amorphous In-Ga-Zn oxide (In:Ga:Zn = 2:1:1), O atom (bonded to 2 Ga and 1 Zn at 1.84 to 2.02 Å), defect-free, quenched sample 4 by r²SCAN (remark: such values missed their lab check; a learned potential made the glass) -> ¹⁷O NMR quadrupolar coupling parameter C_Q 5.28 MHz, η$_Q$ 0.05
amorphous InGaZnO4 (cooled at 3 K/ps), O atom (bonded to 1 Ga and 3 Zn; 2.31 Å from the defect) at an O vacancy (charge +2; the missing O was bonded to 1 In, 1 Ga and 2 Zn; nearest metals Zn at 2.1 Å, Zn at 2.2 Å, Ga at 2.2 Å, In at 2.3 Å and Ga at 2.9 Å) by r²SCAN (remark: such values missed their lab check; a learned potential made the glass) -> ¹⁷O NMR quadrupolar coupling parameter C_Q 3.37 MHz, η$_Q$ 0.80
amorphous In-Ga-Zn oxide (In:Ga:Zn = 4:2:3), O atom (bonded to 2 In and 1 Zn; 2.83 Å from the defect) at an O vacancy holding one H (charge -1; as H on metal; the missing O was bonded to 2 In and 2 Zn; nearest metals Zn at 1.8 Å, Zn at 1.9 Å, In at 2.1 Å, In at 2.5 Å and Zn at 3.6 Å) by LAK on r2SCAN geometries (remark: such values missed their lab check; a learned potential made the glass; it may ionize in a larger cell; metals trap two of the electrons, and in HSE06 such forms are almost never as stable as charge +1) -> ¹⁷O NMR quadrupolar coupling parameter C_Q -4.83 MHz
amorphous Ga$_2$O$_3$, O atom (neighbours Ga at 1.89 Å (which has 5 O), Ga at 1.89 Å (3 O), Ga at 1.92 Å (6 O); 2.79 Å from the defect) at interstitial H (charge -1; as H on metal; nearest metals Ga at 1.6 Å, Ga at 2.4 Å, Ga at 2.6 Å, Ga at 2.9 Å and Ga at 2.9 Å) by LAK on r2SCAN geometries (remark: such values missed their lab check; a learned potential made the glass; the structure isn't a minimum in HSE06; usually not the lowest form at this charge) -> ¹⁷O NMR quadrupolar coupling parameter C_Q 5.14 MHz, η$_Q$ 0.54
amorphous indium gallium zinc oxide with an atomic ratio of In:Ga:Zn = 4:1:1, O atom (bonded to 4 In; 2.76 Å from the defect) at an O vacancy (charge 0; the missing O was bonded to 3 In and 1 Zn; nearest metals In at 1.9 Å, In at 2.0 Å, In at 2.4 Å, Zn at 2.7 Å and Ga at 3.6 Å) by HSE06 on r2SCAN geometries (remark: such values missed their lab check; a learned potential made the glass; it may ionize in a larger cell) -> ¹⁷O NMR quadrupolar coupling parameter C_Q -2.63 MHz
non-crystalline Ga-Zn oxide of metal composition Ga:Zn = 1:5, O atom (bonded to 1 Ga and 2 Zn; 3.64 Å from the defect) at an O vacancy holding one H (charge -1; as H on metal; the missing O was bonded to 2 Ga and 1 Zn; nearest metals Ga at 1.7 Å, Zn at 1.8 Å, Ga at 2.5 Å, Zn at 3.1 Å and Zn at 3.3 Å) by r²SCAN (remark: such values missed their lab check; a learned potential made the glass; metals trap two of the electrons, and in HSE06 such forms are almost never as stable as charge +1) -> ¹⁷O NMR quadrupolar coupling parameter C_Q 4.58 MHz, η$_Q$ 0.89
non-crystalline In-Ga oxide of metal composition In:Ga = 1:1, O atom (bonded to 2 In and 1 Ga; 3.41 Å from the defect) at an O vacancy holding one H (charge -1; as H on metal; the missing O was bonded to 1 In and 2 Ga; nearest metals In at 1.5 Å, Ga at 1.7 Å, Ga at 2.7 Å, Ga at 3.5 Å and In at 3.7 Å) by LAK on r2SCAN geometries (remark: such values missed their lab check; a learned potential made the glass; metals trap two of the electrons, and in HSE06 such forms are almost never as stable as charge +1) -> ¹⁷O NMR quadrupolar coupling parameter C_Q 5.06 MHz
non-crystalline In-Zn oxide of metal composition In:Zn = 1:1, O atom (bonded to 2 In and 2 Zn; 2.87 Å from the defect) at an O vacancy holding one H (charge +1; as H on metal; the missing O was bonded to 3 In and 1 Zn; nearest metals Zn at 2.0 Å, In at 2.2 Å, In at 2.2 Å, In at 2.7 Å and Zn at 3.3 Å) by r²SCAN (remark: such values missed their lab check; a learned potential made the glass; the sign means little, as η is near 1) -> ¹⁷O NMR quadrupolar coupling parameter C_Q 1.10 MHz, η$_Q$ 0.99
amorphous indium gallium zinc oxide with an atomic ratio of In:Ga:Zn = 3:2:1, O atom (bonded to 3 In and 1 Ga at 1.85 to 2.32 Å), pristine, quenched model 2 by r2SCAN with semicore states (remark: such values missed their lab check; a learned potential made the glass; the sign means little, as η is near 1) -> ¹⁷O NMR quadrupolar coupling parameter C_Q -2.69 MHz
non-crystalline Ga-Zn oxide of metal composition Ga:Zn = 5:1, O atom (bonded to 3 Ga; 2.40 Å from the defect) at an O vacancy holding two H (charge 0; as two H on metals; the missing O was bonded to 3 Ga; nearest metals Ga at 1.6 Å, Ga at 2.0 Å, Ga at 2.1 Å, Ga at 3.5 Å and Ga at 3.5 Å) by LAK on r2SCAN geometries (remark: such values missed their lab check; a learned potential made the glass) -> ¹⁷O NMR quadrupolar coupling parameter C_Q 3.37 MHz
amorphous indium gallium zinc oxide with an atomic ratio of In:Ga:Zn = 10:1:1, O atom (bonded to 3 In; 3.52 Å from the defect) at an O vacancy holding one H (charge +1; as H on metal; the missing O was bonded to 3 In; nearest metals In at 2.1 Å, In at 2.2 Å, In at 2.3 Å, In at 3.5 Å and In at 3.8 Å) by r²SCAN (remark: such values missed their lab check; a learned potential made the glass) -> ¹⁷O NMR quadrupolar coupling parameter C_Q 5.33 MHz, η$_Q$ 0.41
amorphous In-Ga-Zn oxide (In:Ga:Zn = 1:4:1), O atom (bonded to 4 Ga at 1.84 to 2.28 Å), defect-free, quenched sample 1 by HSE06 on r2SCAN geometries (remark: such values missed their lab check; a learned potential made the glass) -> ¹⁷O NMR quadrupolar coupling parameter C_Q 4.43 MHz